First-principles data

DFT (PBE) gives cubic ZnHfF6 (space group Fm-3m) ((110)-plane biaxial strain: -3.6%) a mass density of 4.573 g/cm3, an average distance from each atom to its closest neighbor of 1.980 angstrom, a shortest bond length from Zn to its first coordination sphere of 1.934 angstrom, a distance from zinc to the furthest atom in its first coordination sphere of 2.064 angstrom and an out-of-plane strain normal to (110) of 3.879 %.
DFT (PBE) predicts that Mg2Pt3Zn (space group R-3m) has a mass density of 11.43 g/cm3, an average distance from each atom to its closest neighbor of 2.651 angstrom, a unit-cell parameter a of 5.460 angstrom, a unit-cell edge length c of 11.80 angstrom and an average nearest-neighbor distance at the 6-coordinate Pt site of 2.660 angstrom.
DFT (PBE) gives indium monophosphide (InP) ((001)-plane biaxial strain: -1%) a mass density of 4.622 g/cm3, an average distance from each atom to its closest neighbor of 2.572 angstrom, a shortest bond length from P to its first coordination sphere of 2.572 angstrom, a distance from phosphorus to the furthest atom in its first coordination sphere of 2.572 angstrom and an out-of-plane strain normal to (001) of 1.038 %. Measurements on unstrained InP (F-43m) find a density of 4.79 g/cm³ (300 K).
DFT (PBE) predicts that monoclinic Sb4Bi3I3 (space group C2/m) has a mass density of 6.550 g/cm3, an average distance from each atom to its closest neighbor of 3.063 angstrom, a unit-cell parameter a of 24.47 angstrom, a cell parameter along the b axis of 4.105 angstrom, a unit-cell edge length c of 7.934 angstrom and an angle between the a and c axes of the conventional cell of 108.0 degrees.
DFT (PBE) gives Ni3Zn3Pb2 (space group Pmm2) a mass density of 9.476 g/cm3, an average distance from each atom to its closest neighbor of 2.572 angstrom, a unit-cell parameter a of 4.152 angstrom, a cell parameter along the b axis of 5.374 angstrom, a unit-cell edge length c of 6.179 angstrom and an average nearest-neighbor distance at the 12-coordinate Pb site of 3.136 angstrom.
DFT (PBE) gives hexagonal Cu5Pt3 (space group P-6m2) a mass density of 13.14 g/cm3, an average distance from each atom to its closest neighbor of 2.455 angstrom, a unit-cell parameter a of 4.160 angstrom, a unit-cell edge length c of 7.611 angstrom and a Pt-site bond distance averaged over the first neighbor shell of 2.671 angstrom.
DFT-LDA predicts that monoclinic HfSiGeO6 (space group P2) has a mass density of 3.913 g/cm3, an average distance from each atom to its closest neighbor of 1.685 angstrom, a unit-cell parameter a of 5.292 angstrom, a cell parameter along the b axis of 6.069 angstrom, a unit-cell edge length c of 5.578 angstrom and an angle between the a and c axes of the conventional cell of 117.3 degrees.
DFT (PBE) gives hexagonal LaAgZn (space group P-6m2) a mass density of 7.228 g/cm3, an average distance from each atom to its closest neighbor of 2.931 angstrom, a unit-cell parameter a of 4.757 angstrom, a unit-cell edge length c of 3.659 angstrom and an average nearest-neighbor distance at the 3-coordinate Zn site of 2.747 angstrom.